First-principles data

PET-OMat-S (machine-learned potential) gives antiperovskite Ti3InN (ε_biax = +1% in the (001) plane) an average volume per atom of 15.0 Å3/atom.

B3PW91 predicts that Hg2MgSTe2 (space group I-4m2, no. 119) (+1% biaxial strain parallel to (110), zero out-of-plane strain) has a theoretical direct band gap of 1.210 eV.